With DFT (r2SCAN), we obtain for Sr2Hg4AlInSi2 in C2 a crystallographic density D$_x$ of 8.130 g cm⁻³, a mean NN distance of 2.788 Å, an a of 6.396 Å, a unit-cell parameter b of 11.70 Å, a c-axis length of 6.424 Å and a cell angle beta (conventional cell) of 92.44 degrees.
Calculations on Pd2AuIn2 in P3m1 with DFT (r2SCAN) yield a crystallographic density D$_x$ of 11.01 g cm⁻³, a mean NN distance of 2.686 Å, an a of 4.494 Å, a c-axis length of 5.513 Å and an average of the 11 shortest interatomic distances from the Pd site of 2.850 Å.
With DFT (r2SCAN), we obtain for monoclinic lutetium tantalum niobium selenide (Lu$_2$TaNbSe$_8$) in C2 a crystallographic density D$_x$ of 7.175 g cm⁻³, a mean NN distance of 2.562 Å, an a of 8.088 Å, a unit-cell parameter b of 14.03 Å, a c-axis length of 6.394 Å and a cell angle beta (conventional cell) of 126.8 degrees.
With DFT (r2SCAN), we obtain for orthorhombic lanthanum iridium carbide (LaIrC$_2$) in Cmcm a crystallographic density D$_x$ of 10.18 g cm⁻³, a mean NN distance of 1.903 Å, an a of 4.284 Å, a unit-cell parameter b of 9.996 Å, a c-axis length of 5.412 Å and an average of the 4 shortest interatomic distances from the Ir site of 2.136 Å.
With hybrid DFT (HSE06), we obtain for triclinic RbCdIrI$_3$BrCl$_2$ in P1 a crystallographic density D$_x$ of 4.626 g cm⁻³, a mean NN distance of 2.616 Å, an a of 6.926 Å, a unit-cell parameter b of 7.062 Å, a c-axis length of 7.738 Å and a mean separation ⟨d⟩ between bromine and its 2 closest neighbors of 2.674 Å.
Calculations on Mg2Cu3Bi in R-3m with DFT (r2SCAN) yield a crystallographic density D$_x$ of 6.773 g cm⁻³, a mean NN distance of 2.668 Å, an a of 4.883 Å, a c-axis length of 15.96 Å and an average of the 6 shortest interatomic distances from the Bi site of 3.011 Å.
Calculations on rhombohedral Co$_4$As$_3$PSeS$_3$ in R3 with hybrid DFT (HSE06) yield a crystallographic density D$_x$ of 6.472 g cm⁻³, a mean NN distance of 2.265 Å, an a of 7.850 Å, a c-axis length of 9.614 Å, a mean separation ⟨d⟩ between phosphorus and its 4 closest neighbors of 2.257 Å and a mean separation ⟨d⟩ between arsenic and its 4 closest neighbors of 2.331 Å.
Calculations on Ga3AlNSb3 in Pmm2 with DFT (r2SCAN) yield a crystallographic density D$_x$ of 5.389 g cm⁻³, a mean NN distance of 2.450 Å, an a of 4.073 Å, a unit-cell parameter b of 4.076 Å, a c-axis length of 11.43 Å and an average of the 4 shortest interatomic distances from the Sb site of 2.603 Å.